{"compound": "Co interstitial inside the layer of free-standing monolayer 2H-WSe2", "method": "rev-vdW-DF2", "remark": "the same atoms are lower as another defect; not checked against measurements", "binding energy of the free neutral atom to the sheet (positive if bound) [eV]": 2.00}
{"compound": "Li adatom on free-standing monolayer 2H-MoS2", "method": "rev-vdW-DF2", "remark": "depends on the cell's size; a carrier spreads over the cell; not checked against measurements", "binding energy of the free neutral atom to the sheet (positive if bound) [eV]": 1.82}
{"compound": "interstitial Si inside the layer in free-standing monolayer 2H-WS2", "method": "HSE06", "remark": "the same atoms are lower as another defect; not checked against measurements", "binding energy of the free neutral atom to the sheet (positive if bound) [eV]": -0.60}